r2SCAN+rVV10 predicts that the (0001) Zr2Hg4In2N surface (space group P-3m1) has a work function of 4.50 eV.
r2SCAN predicts that the (001) Ti3CO3 surface (space group P21/m) has a work function of 3.59 eV.
a learned potential, on a structure that the potential relaxed and DFT didn't gives GaTi5O3 (space group R3m) a volume after relaxation with a machine-learning interatomic potential instead of DFT of 12.34 Å3/atom, an E_f (MLIP energy and geometry, not DFT-relaxed) of -1.866 eV/atom and a ΔE_MLIP vs. competing phases (MLIP-relaxed, not DFT-relaxed) of 151 meV per atom.
r2SCAN predicts that Na2W6N9 (space group P-62m) has a net spin moment of 0.00 μ_B/atom.